First-principles data

Calculations on the (Y_{Hf} + Zr_{Hf}) complex in o-hafnium oxide (Pca21) (charge +1, spin 1, about C1 symmetry, nucleus: Hf with 7 O at 2.05 to 2.21 Å, 4.2 Å from the atom with the most spin) with PBEsol on HSE06 geometries (remark: the electron may be partly the host's own; the isotropic part lacks core polarization) yield an isotropic ¹⁷⁷Hf hyperfine coupling a of -8.36 MHz and an axial ¹⁷⁷Hf hyperfine coupling b (A∥ = a + 2b) of 0.23 MHz.
Calculations on C on O's site next to N on O's site in HfZrO4 (Pc) (polar orthorhombic phase, Hf and Zr in alternate (001) planes, charge 0, spin 1/2, on the O site with 2 Hf and 2 Zr at a mean 2.19 Å and the O site with 2 Hf and 2 Zr at a mean 2.19 Å, about C1 symmetry, nucleus: Hf with 6 O at 2.07 to 2.22 Å and 1 C at 2.38 Å, 2.38 Å from the atom with the most spin) with DD-PBE0 on HSE06 geometries (remark: the isotropic part lacks core polarization) yield an isotropic ¹⁷⁷Hf hyperfine coupling a of 65.4 MHz and an axial ¹⁷⁷Hf hyperfine coupling b (A∥ = a + 2b) of 5.37 MHz.